BH3 adsorbed on the Mo(111) surface; RPBE//rev-vdW-DF2 (remark: the same calculation in rev-vdW-DF2 missed its lab check on binding energies); ΔG_ads (harmonic approximation, 200 °C, 10 Pa): -1.13 eV; ΔG_ads (harmonic approximation, 300 °C, 10 Pa): -0.88 eV; ΔG_ads (harmonic approximation, 400 °C, 10 Pa): -0.63 eV
H2 adsorbed on Ru(10-11); r2SCAN+rVV10//rev-vdW-DF2 (remark: the same calculation in rev-vdW-DF2 missed its lab check on binding energies; some starts fell apart, so it may be short-lived); ΔG_ads (harmonic approximation, 200 °C, 10 Pa): 0.25 eV; ΔG_ads (harmonic approximation, 300 °C, 10 Pa): 0.44 eV; ΔG_ads (harmonic approximation, 400 °C, 10 Pa): 0.63 eV
SiBr3Cl* on the Si-terminated hexagonal MoSi2(10-11) surface; optB88-vdW//rev-vdW-DF2 (remark: the same calculation in rev-vdW-DF2 missed its lab check on binding energies); ΔG_ads (harmonic approximation, 200 °C, 10 Pa): 0.66 eV; ΔG_ads (harmonic approximation, 300 °C, 10 Pa): 0.92 eV; ΔG_ads (harmonic approximation, 400 °C, 10 Pa): 1.18 eV